{"compound": "K2Pt (311)", "space_group": "Fm-3m", "system": "11.3 Å slab", "method": "SCAN", "electron affinity [eV]": 2.04}
{"compound": "Tl2Pd3Se4 (110)", "space_group": "Fmmm", "system": "10.8 Å slab", "method": "vdW-DF2", "electron affinity [eV]": 5.04}